DFT results

With PBE0-D3(BJ), we obtain for gaseous [Au(Me-amd)]2 (Me-amd: N,N'-dimethylacetamidinato) a R(Au-N), central atom-ligand of 2.029 Å, an IAO atomic charge at the Au centre of 0.37 e, a q_Bader(Au), central atom of 0.33 e and a separation of the two central atoms of 2.678 Å.